We ran DD-r2SCAN on a Hf_i center in monoclinic HfO2 (spin-polarized, total moment 0 μB at charge state +2 and 1 μB at charge state +1) (remark: a lower electronic state was found; such values missed their lab check) and found that its vertical emission energy for radiative capture of an electron by the defect in charge state +2 is 1.02 eV and its vertical absorption energy for exciting an electron from the defect at charge +1 to the conduction band is 2.69 eV.